First-principles data

According to HSE, C₉H₆N₆ (P1̄) has a theoretical minimum vertical gap between the valence and conduction bands of 4.35 eV and a theoretical energy gap including spin-orbit interaction of 4.32 eV.

At the r²SCAN level, Y2Ni3 (Fdd2) shows a real part of the dielectric function at 633 nm of -4.0 and an Im(ε) at 633 nm of 22.